Within MACE-MPA-0+D3(BJ) (machine-learned potential), CsRbCdMg<sub>2</sub>O<sub>4</sub> (space group #8) is found to have a lowest optical phonon at the zone centre (negative if imaginary) of 29.52 cm⁻¹.
CsSr<sub>2</sub>O<sub>6</sub>I (space group #148) was studied in r2SCAN meta-GGA, where its lowest optical phonon at the zone centre (negative if imaginary) equals 49.22 cm⁻¹, its mean electronic relative permittivity equals 3.071, its long-wavelength refractive index (mean over directions) equals 1.752 and its birefringence (extraordinary less ordinary index) equals 0.016.
TiAuZn (space group #194) was studied in MACE-MPA-0 (machine-learned potential), where its lowest optical phonon at the zone centre (negative if imaginary) equals -49.63 cm⁻¹.
SnAs2Se2Te2 (space group R3m) (on the lattice of SnSb2Se2Te2) was studied in rVV10, where its lowest optical phonon at the zone centre (negative if imaginary) equals -86.53 cm⁻¹.
Within HSE06 hybrid DFT, FrKBr2 (space group R-3m) is found to have a lowest optical phonon at the zone centre (negative if imaginary) of 48.58 cm⁻¹.
Within GGA-PBEsol, NaSrInF6 (space group P312) (at 5 GPa) is found to have a lowest optical phonon at the zone centre (negative if imaginary) of -29.19 cm⁻¹, a mean electronic relative permittivity of 2.184, a long-wavelength refractive index (mean over directions) of 1.478 and a birefringence (extraordinary less ordinary index) of -0.015.
Pt<sub>2</sub>Pd<sub>2</sub>Mg (space group #71) was studied in PET-OMat-S (machine-learned potential), where its lowest optical phonon at the zone centre (negative if imaginary) equals 63.61 cm⁻¹.
Within GGA-PBEsol, Ta<sub>2</sub>Pb (space group #63) is found to have a lowest optical phonon at the zone centre (negative if imaginary) of 62.18 cm⁻¹.
Within r2SCAN meta-GGA, MgYIr<sub>2</sub>Ge<sub>2</sub> (space group #164) is found to have a lowest optical phonon at the zone centre (negative if imaginary) of 78.23 cm⁻¹.
Within GGA-PBEsol, Mg<sub>2</sub>SnSiN<sub>4</sub> (space group #121) (-1.5% uniaxial strain parallel to [100]) is found to have a lowest optical phonon at the zone centre (negative if imaginary) of 198.5 cm⁻¹, a mean electronic relative permittivity of 5.424 and a long-wavelength refractive index (mean over directions) of 2.329.
Within r2SCAN meta-GGA, CrNbWN3 (space group P3m1) (remark: not the ground state; doubtful) is found to have a lowest optical phonon at the zone centre (negative if imaginary) of 128.3 cm⁻¹.
RbNa<sub>4</sub>AuP<sub>2</sub> (space group #166) was studied in PET-MAD-S 1.6+D3(BJ) (machine-learned potential), where its lowest optical phonon at the zone centre (negative if imaginary) equals 50.55 cm⁻¹.